Within r2SCAN with a full core hole, an O atom (neighbours Ga at 1.83 Å (which has 4 O), Ga at 1.83 Å (5 O), Zn at 1.89 Å (4 O)) in amorphous In-Ga-Zn oxide (In:Ga:Zn = 1:3:2) (defect-free, quenched sample 4, 1 eV broadening, energy scale calibrated to ZnO's measured peak) (remark: not checked against measurements; a learned potential made the glass) is found to have a maximum cross-section σ_max of the 1st of 2 O K-edge absorption peaks of 1.45 Mb and a maximum cross-section σ_max of O K-edge absorption peak 2 of 2 of 0.68 Mb.
An O atom (neighbours Zn at 1.97 Å (which has 4 O), Zn at 1.97 Å (4 O), Zn at 2.05 Å (4 O), In at 2.20 Å (6 O)) in amorphous InGaZnO4 (cooled at 270 K/ps) (defect-free, quenched sample 4, 1 eV broadening, energy scale calibrated to ZnO's measured peak) was studied in LAK with a full core hole on r2SCAN geometries (remark: not checked against measurements; a learned potential made the glass), where its maximum cross-section σ_max of the 1st of 3 O K-edge absorption peaks equals 1.09 Mb, its maximum cross-section σ_max of O K-edge absorption peak 2 of 3 equals 0.77 Mb and its oxygen K-edge X-ray absorption cross section at peak 3 of 3 equals 0.44 Mb.
Within LAK with a full core hole on r2SCAN geometries, an O atom (neighbours Zn at 1.95 Å (which has 4 O), Zn at 1.96 Å (4 O), Zn at 2.05 Å (4 O), In at 2.23 Å (6 O); 2.9 Å from the defect) at an O vacancy (charge +2; the missing O was bonded to 2 In and 2 Zn; nearest metals In at 2.0 Å, Zn at 2.3 Å, Zn at 2.3 Å, In at 3.0 Å and Zn at 3.4 Å) in amorphous 3:1:1 indium-gallium-zinc oxide (1 eV broadening applied, energy calibrant: measured ZnO peak) (remark: not checked against measurements; a learned potential made the glass; includes a lasting rearrangement of the glass) is found to have a maximum cross-section σ_max of the 1st of 4 O K-edge absorption peaks of 1.34 Mb, a maximum cross-section σ_max of O K-edge absorption peak 2 of 4 of 0.74 Mb, an oxygen K-edge X-ray absorption cross section at peak 3 of 4 of 0.40 Mb and an O K-edge absorption cross section at the 4th of 4 peaks of 0.48 Mb.
An O atom (of a hydroxyl; neighbours Ga at 1.96 Å (which has 5 O), In at 2.37 Å (5 O), In at 2.40 Å (6 O); H at 0.976 Å; 0.98 Å from the defect) at interstitial H (charge +1; as a hydroxyl; nearest metals Ga at 2.4 Å, In at 2.6 Å, In at 2.7 Å, In at 3.0 Å and Ga at 3.3 Å) in amorphous 2:2:1 indium-gallium-zinc oxide (1 eV broadening applied, energy calibrant: measured ZnO peak) was studied in r2SCAN with half a core hole (remark: not checked against measurements; a learned potential made the glass; includes a lasting rearrangement of the glass), where its maximum cross-section σ_max of the 1st of 5 O K-edge absorption peaks equals 1.07 Mb, its maximum cross-section σ_max of O K-edge absorption peak 2 of 5 equals 1.18 Mb, its oxygen K-edge X-ray absorption cross section at peak 3 of 5 equals 0.88 Mb, its O K-edge absorption cross section at the 4th of 5 peaks equals 0.73 Mb and its O K-edge absorption cross section at the 5th of 5 peaks equals 0.59 Mb.
Within r2SCAN with half a core hole, an O atom (neighbours Zn at 1.93 Å (which has 4 O), In at 2.04 Å (5 O), In at 2.13 Å (6 O)) in a-In-Zn-O (cation ratio In:Zn = 1:1) (pristine, quenched model 1, 1 eV broadening, energies calibrated against the measured ZnO peak) (remark: not checked against measurements; a learned potential made the glass) is found to have a maximum cross-section σ_max of the 1st of 4 O K-edge absorption peaks of 0.97 Mb, a maximum cross-section σ_max of O K-edge absorption peak 2 of 4 of 0.84 Mb, an oxygen K-edge X-ray absorption cross section at peak 3 of 4 of 0.83 Mb and an O K-edge absorption cross section at the 4th of 4 peaks of 0.50 Mb.
An O atom (neighbours Ga at 1.89 Å (which has 4 O), Zn at 2.08 Å (4 O), In at 2.14 Å (6 O), In at 2.40 Å (6 O)) in amorphous In-Ga-Zn oxide (In:Ga:Zn = 4:1:1) (defect-free, quenched sample 3, 1 eV broadening, energy scale calibrated to ZnO's measured peak) was studied in r2SCAN with a full core hole (remark: not checked against measurements; a learned potential made the glass), where its maximum cross-section σ_max of the 1st of 2 O K-edge absorption peaks equals 1.50 Mb and its maximum cross-section σ_max of O K-edge absorption peak 2 of 2 equals 0.53 Mb.
Within LAK with a full core hole on r2SCAN geometries, the mean spectrum of 8 random O atoms in amorphous 2:1:2 indium-gallium-zinc oxide (pristine, quenched model 3, 1 eV broadening, energies calibrated against the measured ZnO peak) (remark: not checked against measurements; a learned potential made the glass) is found to have a maximum cross section σ_max of the sole O K-edge absorption peak of 1.01 Mb.
An O atom (neighbours Zn at 1.96 Å (which has 4 O), In at 2.09 Å (6 O), In at 2.10 Å (6 O)) in amorphous 2:1:1 indium-gallium-zinc oxide (pristine, quenched model 2, 1 eV broadening, energies calibrated against the measured ZnO peak) was studied in r2SCAN with half a core hole (remark: not checked against measurements; a learned potential made the glass), where its maximum cross-section σ_max of the 1st of 3 O K-edge absorption peaks equals 1.02 Mb, its maximum cross-section σ_max of O K-edge absorption peak 2 of 3 equals 1.17 Mb and its oxygen K-edge X-ray absorption cross section at peak 3 of 3 equals 0.39 Mb.
An O atom (neighbours Zn at 2.02 Å (which has 5 O), In at 2.09 Å (4 O), In at 2.32 Å (5 O), In at 2.33 Å (5 O); 2.53 Å from the defect) at an O vacancy (charge +2; the missing O was bonded to 1 In, 1 Ga and 1 Zn; nearest metals Zn at 2.1 Å, Ga at 2.4 Å, In at 2.5 Å, In at 3.0 Å and Zn at 3.0 Å) in amorphous 4:2:3 indium-gallium-zinc oxide (1 eV broadening applied, energy calibrant: measured ZnO peak) was studied in r2SCAN with half a core hole (remark: not checked against measurements; a learned potential made the glass), where its maximum cross-section σ_max of the 1st of 4 O K-edge absorption peaks equals 1.12 Mb, its maximum cross-section σ_max of O K-edge absorption peak 2 of 4 equals 0.87 Mb, its oxygen K-edge X-ray absorption cross section at peak 3 of 4 equals 0.58 Mb and its O K-edge absorption cross section at the 4th of 4 peaks equals 0.51 Mb.
An O atom (neighbours In at 2.15 Å (which has 3 O), In at 2.17 Å (5 O), In at 2.19 Å (5 O), In at 2.37 Å (6 O); 2.45 Å from the defect) at an O vacancy (charge 0; the missing O was bonded to 3 In; nearest metals In at 1.5 Å, In at 1.9 Å, In at 2.6 Å, In at 3.0 Å and In at 3.5 Å) in amorphous 10:1:1 indium-gallium-zinc oxide (1 eV broadening applied, energy calibrant: measured ZnO peak) was studied in r2SCAN with a full core hole (remark: not checked against measurements; a learned potential made the glass), where its maximum cross-section σ_max of the 1st of 3 O K-edge absorption peaks equals 1.05 Mb, its maximum cross-section σ_max of O K-edge absorption peak 2 of 3 equals 0.65 Mb and its oxygen K-edge X-ray absorption cross section at peak 3 of 3 equals 0.39 Mb.
An O atom (neighbours Zn at 1.93 Å (which has 4 O), Zn at 2.08 Å (4 O), In at 2.13 Å (4 O), In at 2.48 Å (6 O); 1.81 Å from the defect) at an O vacancy (charge +2; the missing O was bonded to 4 In; nearest metals In at 2.2 Å, In at 2.5 Å, In at 2.6 Å, In at 2.6 Å and Zn at 2.9 Å) in a-In-Zn-O (cation ratio In:Zn = 1:3) (1 eV broadening applied, energy calibrant: measured ZnO peak) was studied in r2SCAN with a full core hole (remark: not checked against measurements; a learned potential made the glass), where its maximum cross-section σ_max of the 1st of 2 O K-edge absorption peaks equals 1.10 Mb and its maximum cross-section σ_max of O K-edge absorption peak 2 of 2 equals 0.38 Mb.
Within r2SCAN with half a core hole, an O atom (neighbours Ga at 1.81 Å (which has 4 O), Zn at 1.92 Å (4 O), In at 2.11 Å (5 O); 2.8 Å from the defect) at an O vacancy (charge 0; the missing O was bonded to 2 In, 1 Ga and 1 Zn; nearest metals Ga at 1.8 Å, In at 2.1 Å, In at 2.1 Å, Zn at 2.5 Å and Ga at 3.5 Å) in amorphous 5:1:3 indium-gallium-zinc oxide (1 eV broadening applied, energy calibrant: measured ZnO peak) (remark: not checked against measurements; a learned potential made the glass) is found to have a maximum cross-section σ_max of the 1st of 3 O K-edge absorption peaks of 0.61 Mb, a maximum cross-section σ_max of O K-edge absorption peak 2 of 3 of 1.23 Mb and an oxygen K-edge X-ray absorption cross section at peak 3 of 3 of 0.59 Mb.
An O atom (neighbours Zn at 1.90 Å (which has 3 O), Zn at 1.98 Å (4 O), Zn at 2.00 Å (4 O), In at 2.24 Å (6 O); 2.55 Å from the defect) at an O vacancy (charge +2; the missing O was bonded to 2 In and 2 Zn; nearest metals Zn at 2.1 Å, In at 2.1 Å, In at 2.5 Å, Zn at 2.7 Å and Zn at 3.3 Å) in amorphous 1:1:2 indium-gallium-zinc oxide (1 eV broadening applied, energy calibrant: measured ZnO peak) was studied in r2SCAN with half a core hole (remark: not checked against measurements; a learned potential made the glass), where its maximum cross-section σ_max of the 1st of 3 O K-edge absorption peaks equals 1.00 Mb, its maximum cross-section σ_max of O K-edge absorption peak 2 of 3 equals 0.87 Mb and its oxygen K-edge X-ray absorption cross section at peak 3 of 3 equals 0.56 Mb.
An O atom (neighbours Ga at 1.86 Å (which has 4 O), Zn at 1.96 Å (4 O), In at 2.15 Å (6 O); 2.49 Å from the defect) at an O vacancy (charge +2; the missing O was bonded to 1 Ga and 3 Zn; nearest metals Zn at 2.1 Å, Ga at 2.3 Å, Zn at 2.5 Å, Zn at 2.6 Å and Zn at 3.1 Å) in amorphous 1:3:6 indium-gallium-zinc oxide (1 eV broadening applied, energy calibrant: measured ZnO peak) was studied in r2SCAN with a full core hole (remark: not checked against measurements; a learned potential made the glass; includes a lasting rearrangement of the glass), where its maximum cross-section σ_max of the 1st of 3 O K-edge absorption peaks equals 0.83 Mb, its maximum cross-section σ_max of O K-edge absorption peak 2 of 3 equals 0.96 Mb and its oxygen K-edge X-ray absorption cross section at peak 3 of 3 equals 0.43 Mb.
Within LAK with a full core hole on r2SCAN geometries, an O atom (of a hydroxyl; neighbours Zn at 2.01 Å (which has 5 O), Zn at 2.04 Å (4 O), Zn at 2.08 Å (5 O); H at 1.007 Å; 1.01 Å from the defect) at interstitial H (charge +1; as a hydroxyl; nearest metals Zn at 2.3 Å, Zn at 2.3 Å, Zn at 2.5 Å, In at 2.6 Å and In at 2.7 Å) in amorphous 3:1:2 indium-gallium-zinc oxide (1 eV broadening applied, energy calibrant: measured ZnO peak) (remark: not checked against measurements; a learned potential made the glass) is found to have a maximum cross section σ_max of the sole O K-edge absorption peak of 1.45 Mb.
An O atom (of a hydroxyl; neighbours In at 2.13 Å (which has 6 O), In at 2.13 Å (5 O); H at 0.982 Å; 0.98 Å from the defect) at interstitial H (charge +1; as a hydroxyl; nearest metals Ga at 2.4 Å, In at 2.7 Å, In at 2.8 Å, Ga at 3.1 Å and Ga at 3.3 Å) in a-In-Ga-O (cation ratio In:Ga = 1:1) (1 eV broadening applied, energy calibrant: measured ZnO peak) was studied in r2SCAN with half a core hole (remark: not checked against measurements; a learned potential made the glass), where its maximum cross-section σ_max of the 1st of 3 O K-edge absorption peaks equals 0.65 Mb, its maximum cross-section σ_max of O K-edge absorption peak 2 of 3 equals 0.87 Mb and its oxygen K-edge X-ray absorption cross section at peak 3 of 3 equals 1.39 Mb.
Within r2SCAN with a full core hole, an O atom (neighbours Ga at 1.82 Å (which has 5 O), In at 2.06 Å (7 O), In at 2.10 Å (6 O)) in a-In-Ga-O (cation ratio In:Ga = 3:1) (pristine, quenched model 2, 1 eV broadening, energies calibrated against the measured ZnO peak) (remark: not checked against measurements; a learned potential made the glass) is found to have a maximum cross-section σ_max of the 1st of 3 O K-edge absorption peaks of 0.72 Mb, a maximum cross-section σ_max of O K-edge absorption peak 2 of 3 of 0.87 Mb and an oxygen K-edge X-ray absorption cross section at peak 3 of 3 of 0.54 Mb.
Within LAK with a full core hole on r2SCAN geometries, an O atom (neighbours Ga at 1.82 Å (which has 4 O), Ga at 1.87 Å (4 O), Zn at 2.02 Å (5 O)) in amorphous In-Ga-Zn oxide (In:Ga:Zn = 1:1:4) (defect-free, quenched sample 2, rearranged to a lower form, 1 eV broadening, energy scale calibrated to ZnO's measured peak) (remark: not checked against measurements; a learned potential made the glass) is found to have a maximum cross-section σ_max of the 1st of 3 O K-edge absorption peaks of 1.05 Mb, a maximum cross-section σ_max of O K-edge absorption peak 2 of 3 of 0.95 Mb and an oxygen K-edge X-ray absorption cross section at peak 3 of 3 of 0.42 Mb.
An O atom (neighbours Ga at 1.86 Å (which has 3 O), Ga at 1.89 Å (5 O), Zn at 1.93 Å (4 O); 2.48 Å from the defect) at an O vacancy (charge 0; the missing O was bonded to 2 Ga and 1 Zn; nearest metals Ga at 1.5 Å, Ga at 1.6 Å, Zn at 2.1 Å, Zn at 3.4 Å and Ga at 3.5 Å) in amorphous 1:2:1 indium-gallium-zinc oxide (1 eV broadening applied, energy calibrant: measured ZnO peak) was studied in LAK with a full core hole on r2SCAN geometries (remark: not checked against measurements; a learned potential made the glass), where its maximum cross-section σ_max of the 1st of 3 O K-edge absorption peaks equals 0.93 Mb, its maximum cross-section σ_max of O K-edge absorption peak 2 of 3 equals 0.82 Mb and its oxygen K-edge X-ray absorption cross section at peak 3 of 3 equals 0.54 Mb.
Within r2SCAN with half a core hole, an O atom (neighbours Ga at 1.82 Å (which has 4 O), Ga at 1.98 Å (5 O), Ga at 2.00 Å (5 O)) in amorphous Ga2O3 (pristine, quenched model 4, 1 eV broadening, energies calibrated against the measured ZnO peak) (remark: not checked against measurements; a learned potential made the glass) is found to have a maximum cross-section σ_max of the 1st of 3 O K-edge absorption peaks of 0.91 Mb, a maximum cross-section σ_max of O K-edge absorption peak 2 of 3 of 0.88 Mb and an oxygen K-edge X-ray absorption cross section at peak 3 of 3 of 1.32 Mb.
Within LAK with a full core hole on r2SCAN geometries, an O atom (of a hydroxyl; neighbours Zn at 2.12 Å (which has 4 O), Zn at 2.18 Å (4 O), In at 2.22 Å (5 O); H at 0.972 Å; 0.97 Å from the defect) at interstitial H (charge +1; as a hydroxyl; nearest metals Zn at 2.5 Å, Zn at 2.6 Å, In at 2.7 Å, In at 3.0 Å and Zn at 3.3 Å) in amorphous 5:1:6 indium-gallium-zinc oxide (1 eV broadening applied, energy calibrant: measured ZnO peak) (remark: not checked against measurements; a learned potential made the glass) is found to have a maximum cross-section σ_max of the 1st of 2 O K-edge absorption peaks of 1.37 Mb and a maximum cross-section σ_max of O K-edge absorption peak 2 of 2 of 0.90 Mb.